Calculated properties

* Li4SnSiP4 (space group Amm2): PBEsol E_f -0.2 eV atom⁻¹
* B4 magnesium oxide, (11-20) plane strained biaxially by +2%: GW (G0W0 from PBE) theoretical minimum direct band gap 5.601 eV [experiment: unstrained MgO (rocksalt, Fm-3m): band gap 7.67 eV (direct)]
* Sr2ZrNbO6 (space group P4/mmm): r²SCAN (remark: doubtful: it includes the strain energy of another functional's geometry) E_f -3.3 eV atom⁻¹
* cubic calcium titanate, at p = 1.5 GPa: PET-OMAD-S (machine-learned potential) min. optical phonon freq. at Γ (imag. as negative) -126.4 cm-1
* LaYV2O6 (space group P-3m1): PBEsol magnetic moment 0.4 Bohr magnetons per atom
* Fe3C2 (space group I4/mmm), +1% biaxial strain in the (001) plane: MACE-MPA-0 (machine-learned potential) energy difference ΔE with respect to the unstrained lattice 1.877 meV/atom, average in-plane stress (tensile positive) 3.207 GPa
* Mg2SnSe6O, nanosheet: r2SCAN+D3(BJ) theoretical energy band gap 1.7 eV
* WMoTe4 (space group Pmn21), (001) plane strained biaxially by -1%: PBE+D3(BJ) average DOS within approximately ±0.4 eV of the Fermi level 0.317 states/eV per atom, energy difference ΔE with respect to the unstrained lattice 2.249 meV/atom, average in-plane stress (tensile positive) -1.437 GPa
* InGaAl2O6 (space group Cm), (010) plane strained biaxially by +1.5%: PBE me* 0.30 m_e
* Ga2Ir (space group P4/mmm): rSCAN (remark: doubtful: it includes the strain energy of another functional's geometry) E_f -0.4 eV atom⁻¹
* Mn2FeCo (space group P4/mmm), ε_[001] = +2%, uniaxial: LDA magnetic moment 1.7 Bohr magnetons per atom
* HfSnSSe3 (space group P3m1), at p = 1.5 GPa: PET-OMat-S+D3(BJ) (machine-learned potential) (remark: without LO-TO splitting) top zone-centre optical mode 329 cm-1